Computed values

formula & space group & case & method & remark & energy relative to the R3 order with 46% unlike pairs [meV/atom] \\
\hline
rhombohedral Sc2InAlO6 & R3 & ordering with R3 symmetry, 23% of pairs unlike & PBEsol & doubtful: it includes the strain energy of another functional's geometry & 16.11 \\